DFT results

Q: What does r²SCAN + transition-state theory with a kT/h prefactor give for a Si dangling bond (three C back bonds) near the interface of SiO2 with the polar faces of 4H-SiC (0.8 Å into the 4H-SiC from interface 1, the Si face, (0001), of 4H-SiC against SiO2, total charge 0, reaction: Si-F + H2O → Si-OH + HF) (remark: one path at one site in one model; not checked against measurements)?
A: The decadic logarithm of the forward rate constant in 1/s, corrected for zero-point energy, at 125 °C is -19.8, the decadic logarithm of the forward rate constant in 1/s, corrected for zero-point energy, at 400 °C is -6.2, the zero-point-corrected log10 of the reverse reaction rate in s⁻¹ at 125 °C is -14.7 and the zero-point-corrected log10 of the reverse reaction rate in s⁻¹ at 400 °C is -3.2.